monoclinic HfO2 in P21/c, C on O's site next to N on O's site, charge +2, spin 1/2, on the O site with 3 Hf at a mean 2.08 Å and the O site with 3 Hf at a mean 2.08 Å, about C1 symmetry, nucleus: Hf with 5 O at 2.05 to 2.15 Å, 1 N at 2.25 Å and 1 C at 2.27 Å, 2.27 Å from the atom with the most spin by PBEsol on HSE06 geometries (remark: hardly checked against measurements for such a metal; the orbital term is left out, and may be large; the isotropic part lacks core polarization) → Hf-177 isotropic HFCC -9.69 MHz, ¹⁷⁷Hf dipolar HFC A<sub>dip</sub> (A∥ = A<sub>iso</sub> + 2A_dip) 14.8 MHz
hydroxylated bixbyite Y2O3(111), with 3.1 bridging OH per nm², after adsorbing 0.5 HF per nm², 1.94 nm² cell by r2SCAN+rVV10 → vacuum potential energy step change from the unmodified surface, relative to the deep-slab potential 0.06 eV